Crystal, Symmetry, System, Method, Remark, ΔEf [eV]
monoclinic Cd3Ga2GeO8, Cm, "neutral point defect V_O (site 2 of 8), 28-atom cell, μi = μi(pure element)", r²SCAN, -, 3.30
monoclinic zirconium gold germanide (ZrAuGe2), C2/m, "neutral point defect Au_i, 32-atom cell, μi = μi(pure element)", HSE06, doubtful: it includes the strain energy of another functional's geometry, 1.36